Calculated properties

Crystal; Space group; Theory; Volume [Å³/atom]
BaGe₇P₁₂; R3̄, rhombohedral; SevenNet-l3i5 (machine-learned potential); 22.2